## triclinic LaNbO₃(TeO₃) (P1̄), (0 1 1) face
r2SCAN results
remark: perhaps lowered by a distortion
surface energy γ: 0.72 J m-2

## CaYIn (P63/mmc), (11-24) surface
r2SCAN results
surface energy γ: 0.93 J m-2

## Y7InCr8Te8O48 (P-1), (-1101) surface
r2SCAN+U results
remark: may be polar
surface energy γ: 1.34 J m-2

## monoclinic Sc₂Se₂S (C2/m), (0 1 0) face
r2SCAN+rVV10 results
surface energy γ: 0.62 J m-2

## orthorhombic LaOS (Cmce), (3 1 0) face
r2SCAN+rVV10 results
surface energy γ: 0.99 J m-2

## hexagonal ScCuSi (P6̄2m), (112̄1) face
r2SCAN results
surface energy γ: 1.61 J m-2

## rhombohedral Sb₂AsTe (R3̄m), (101̄4) face
r2SCAN+rVV10 results
surface energy γ: 0.36 J m-2

## double perovskite Sr₂LaBiO₆, (0 1 0) face
r2SCAN+rVV10 results
surface energy γ: 1.17 J m-2

## tetragonal Zr₅TaSi₄ (P4/m), (1 1 1) face
r2SCAN+rVV10 results
surface energy γ: 2.42 J m-2

## MgZnO2 (P3m1), (11-20) surface
r2SCAN+rVV10 results
surface energy γ: 1.50 J m-2

## tetragonal NiIr₃ (I4/mmm), (2 1 3) face
r2SCAN results
surface energy γ: 2.71 J m-2

## orthorhombic cadmium stannate (Pbam), (1 1 0) face
r2SCAN results
surface energy γ: 1.34 J m-2